Simulation summary

HSE predicts that TiNF (space group P4/nmm) has a theoretical energy band gap of 0.00 eV. r²SCAN predicts that O$_7$SbSc$_3$ (space group R$\bar{3}$, No. 148) has a theoretical energy band gap of 3.07 eV. HSE06 with spin-orbit coupling gives AgF$_6$Rb$_2$Y (space group I4/m, No. 87) a theoretical energy band gap of 4.93 eV. PBE0 predicts that AsCs$_{14}$F$_{39}$Zr$_7$ (space group P3, No. 143) has a theoretical energy band gap of 3.03 eV. r2SCAN+rVV10 gives Rb$_3$S$_4$Ta (space group Pnma, No. 62) a theoretical energy band gap of 3.19 eV. HSE gives LuBi2O4Cl (space group P4/mmm) a theoretical energy band gap of 2.45 eV. HSE predicts that In$_4$Li$_2$S$_5$ (space group P$\bar{3}$m1, No. 164) has a theoretical energy band gap of 0.53 eV. r²SCAN gives CdKRbS$_4$Si (space group I$\bar{4}$, No. 82) a theoretical energy band gap of 3.23 eV. r2SCAN+rVV10 gives Ba$_2$Si (space group Pnma, No. 62) a theoretical energy band gap of 0.12 eV. HSE gives Li$_2$O$_2$Zn (space group P$\bar{4}$m2, No. 115) a theoretical energy band gap of 4.44 eV. HSE predicts that CsRbTe (space group P4/nmm) has a theoretical energy band gap of 2.60 eV. HSE gives Na$_2$O$_6$TeTi (space group Fm$\bar{3}$m, No. 225) a theoretical energy band gap of 3.54 eV. HSE predicts that O$_3$PtSe (space group C2/m, No. 12) has a theoretical energy band gap of 2.10 eV. DD-r2SCANH with spin-orbit coupling predicts that BiInO$_3$ (space group R3c, No. 161) has a theoretical energy band gap of 4.36 eV. HSE gives B-β CsI$_3$Sn a theoretical energy band gap of 0.83 eV. HSE predicts that S$_2$SbTl (space group R$\bar{3}$m, No. 166) has a theoretical energy band gap of 0.35 eV. In experiments on S2SbTl (P-1), the band gap is 1.67 eV (direct). r²SCAN gives Al$_3$ClNa$_4$O$_{12}$Si$_3$ (space group P$\bar{4}$3n, No. 218) a theoretical energy band gap of 5.41 eV. HSE gives AsCuSr (space group P6$_3$/mmc, No. 194) a theoretical energy band gap of 0.70 eV. HSE gives Rb2ZnTiO4 (space group P21) a theoretical energy band gap of 5.39 eV. HSE predicts that CuDyOSe (space group P4/nmm, No. 129) (remark: 4f levels left out) has a theoretical energy band gap of 2.50 eV. r²SCAN gives Ga$_5$Li$_3$Si$_2$ (space group P$\bar{4}$m2, No. 115) a theoretical energy band gap of 0.00 eV. HSE predicts that B$_6$CLi (space group Amm2, No. 38) has a theoretical energy band gap of 2.07 eV. rev-vdW-DF2 predicts that Cs$_2$F$_2$HI$_3$ (space group C2/m, No. 12) has a theoretical energy band gap of 1.73 eV. DD-r2SCANH with spin-orbit coupling predicts that YSeBr (space group Pmmn) has a theoretical energy band gap of 3.86 eV.